crystal & symmetry & case & functional & ²⁷Al quadrupolar coupling constant [MHz] & Voronoi spin population of the atom [electrons] \\
\hline
wurtzite AlN & P63mc & Ca on Al's site next to Li on Al's site, charge 0, spin 1/2, about C1 symmetry, nucleus: Al with 4 N at 1.84 to 1.99 Å, 1.99 Å from the atom with the most spin & PBEsol on HSE06 geometries & 9.22 & 0.007 \\